Calculated properties

HfO₂ + 12.5 at.% La (cation basis), orthorhombic Pbca, antipolar, with 3.12% of O sites empty to balance the dopant charge, in-plane lattice fixed to the polar phase's (111) plane at +2% biaxial strain, most stable orientation of this phase, one Hf₂₈La₄O₆₂ special quasirandom structure | DFT (r2SCAN) (remark: not checked against measurements) | energy relative to the monoclinic film -10.0 meV per formula unit
WSe2, recoiling Se atom, 2H polytype, bonded to 3 W, 150-atom cell at 0 K, at r2SCAN+rVV10's lattice, kicked along [-1 0.24 0.76 0.03], 38° from pointing at a bonded neighbour, on a line that passes 1.0 Å from the Se atom 3.1 Å ahead | r²SCAN molecular dynamics | greatest distance of the primary recoil atom from its original site for an initial kinetic energy of 6.91 eV 1.09 Å | greatest distance of the primary recoil atom from its original site for an initial kinetic energy of 11.9 eV 1.93 Å | greatest distance of the primary recoil atom from its original site for an initial kinetic energy of 14.3 eV 2.48 Å | greatest distance of the primary recoil atom from its original site for an initial kinetic energy of 17.2 eV 2.85 Å | greatest distance of the primary recoil atom from its original site for an initial kinetic energy of 20.6 eV 3.18 Å | greatest distance of the primary recoil atom from its original site for an initial kinetic energy of 24.8 eV 3.61 Å
Ca on Ga's site with added H near the interface of Al2O3 on GaN(0001), Al₂O₃/GaN interface 1, gallium-polar (0001) orientation of the GaN, 3.3 Å into the GaN | DFT (r2SCAN) (remark: one site in one model; its depth differs with its charge; this method missed its lab check) | length of the N-H bond, charge 0 1.030 Å | harmonic N-H stretch frequency at charge 0 3213 cm⁻¹ | N-H stretch wavenumber with anharmonic correction, charge 0 3010 cm⁻¹ | harmonic N–deuterium stretch wavenumber, q = 0 2347 cm⁻¹ | anharmonic N-D stretching frequency, charge state 0 2239 cm⁻¹
YAG garnet, Cr_Y | r²SCAN with HSE06 band edges (remark: such peaks were too low in GaN; this method missed its lab check on levels) | luminescence band maximum for radiative capture of a hole by the defect with charge -1 2.80 eV
argutite (germanium dioxide), N_O-Vac_O associate, charge -1, C1 symmetry, local vibrational mode: the only one | DFT (r2SCAN) (remark: its lab check passed, but had no case like this) | change in harmonic vibrational frequency on ¹⁵N labelling of the ¹⁴N atom of the defect -26.5 cm⁻¹ | Δω_harm (¹⁶O → ¹⁸O at a nearby O site) -4.7 cm⁻¹
gallium zinc oxide (amorphous, 5 Ga per 1 Zn), O atom (neighbours Ga at 1.87 Å (which has 4 O), Ga at 1.95 Å (5 O), Ga at 2.00 Å (4 O); 1.79 Å from the defect) at an O vacancy with one H 2.9 Å away (charge 0; as H on metal; the missing O was bonded to 3 Ga; the metals nearest to the vacant site are Ga at 1.7 Å, Ga at 1.8 Å, Ga at 2.2 Å, Ga at 3.4 Å and Ga at 3.4 Å) | DFT (r2SCAN) (remark: not checked against measurements; a learned potential made the glass; this form is never the stable one in HSE06) | A_iso(¹⁷O) -70.0 MHz | principal ¹⁷O hyperfine coupling constant of smallest magnitude -56.3 MHz | intermediate-magnitude ¹⁷O A-tensor principal component -57.1 MHz | largest-magnitude principal value of the ¹⁷O hyperfine tensor -96.6 MHz
one Fe adatom at the A step of Au(111), the step with a square microfacet | transition-state theory on PBEsol with r²SCAN+rVV10's prefactor (remark: the same calculation in r2SCAN+rVV10 missed its lab check on barriers; the adatom is metastable, as it's lower once it enters or rearranges the surface) | interlayer mass-transport rate per path, hopping mechanism, downward, at 25 °C 610 s⁻¹ | interlayer mass-transport rate per path, hopping mechanism, downward, at 100 °C 55000 s⁻¹ | interlayer mass-transport rate per path, hopping mechanism, downward, at 250 °C 9.4e+06 s⁻¹ | interlayer mass-transport rate per path, hopping mechanism, downward, at 400 °C 1.6e+08 s⁻¹
bare anatase TiO2(101), C atom (bonded to 2 H, C and Ga; one of 3 alike) of intact adsorbed GaEt3, coverage 0.86 per nm² | r²SCAN ΔSCF on r²SCAN+rVV10 geometries (remark: its lab check passed, but had no case like this) | E_B(C 1s) (adsorbate-free surface E_vac = 0, calibrated to one experimental line) 288.46 eV
amorphous In-Zn oxide (In:Zn = 1:5), Zn atom (bonded to 4 O; 3.97 Å from the defect) at an O vacancy holding one H (charge +1; as H on metal; the missing O was bonded to 4 Zn; nearest metals Zn at 1.9 Å, Zn at 1.9 Å, Zn at 2.1 Å, Zn at 2.6 Å and Zn at 3.2 Å) | HSE06 on r²SCAN geometries (remark: such values missed their lab check; a learned potential made the glass) | C_Q(⁶⁷Zn) 20.8 MHz
monoclinic hafnium oxide (P2₁/c), Ta_Hf-Hᵢ associate, lowest-energy configuration for each charge state | DFT (r2SCAN) (remark: the pair may not be bound; not checked against measurements) | relaxation volume of the defect with charge +2, electron chemical potential at the VBM -3.7 Å3 | relaxation volume of the defect with charge +2, electron chemical potential at the CBM -2.0 Å3 | ∂E^f/∂ε_biax, (001) plane, tensile ε > 0, q = +2, E_F = VBM 47 meV/% | formation energy change per unit tensile strain under [100] uniaxial stress, q = +2, E_F at the valence band maximum 82 meV/%
the reaction SiH2I2* → SiH2I* + I* on Si-terminated tetragonal WSi2(112) precovered with 14.5 Si per nm², 1.24 nm² cell | r²SCAN+rVV10//rev-vdW-DF2 (remark: the same calculation in rev-vdW-DF2 missed its lab check on clean surfaces' barriers; the surface itself rearranges; the layer rearranges into a lower form than its reference; an adsorbed state may be short-lived; the barrier may be far too high, as the path may not begin at the reactant's lowest pose; the search may have missed a lower arrangement of the layer) | E_a from the adsorbed reactant 0.40 eV
complex of Al(C₂H₅)₃ with atomic bromine that precedes the gas-phase abstraction yielding Al(CH₃CH)(C₂H₅)₂ and HBr, S = 1/2 | r²SCAN-D4//ωB97X-D3(BJ) (remark: not checked against measurements) | enthalpy relative to the separated reactants at 298 K -202.4 kJ/mol